Simulation summary

We ran ωB97X-D3(BJ) on gaseous C3F6⁻ (doublet, anion of: hexafluoropropene) and found that its minimum C atomic spin population (Hirshfeld) is 0.05 and its highest Hirshfeld spin population among the carbon atoms is 0.50.